DFT results

GaAcSiH (space group P3m1) | r2SCAN | magnetic moment per atom: 0.0 Bohr magnetons per atom
Ba2ZnN2 (space group I4/mmm) | r²SCAN+rVV10 | magnetic moment per atom: 0.0 Bohr magnetons per atom
AuAlGeSe4 (space group Pccm) | r2SCAN | magnetic moment per atom: 0.0 Bohr magnetons per atom
Ti2Lu3Na7O12 (space group P2) | HSE06 | magnetic moment per atom: 0.0 Bohr magnetons per atom